Computed values

Crystal & Symmetry & Functional & Electric field gradient Vzz at Ni [×10²¹ V/m²] & Ni-site field-gradient asymmetry parameter & Magnitude of the Ni quadrupole coupling constant [MHz] & Highest Ni NQR frequency [MHz] \\
\hline
Ca3NiPd6Pt2 & R-3m & r²SCAN & -0.33 & 0.00 & 1.29 & 0.647 \\